First-principles data

* Ca4Ag16Bi3Sb (space group P-43m): r2SCAN enthalpy of mixing ΔH_mix from the F-43m end members CaAg4Bi and CaAg4Sb -0.993 meV/atom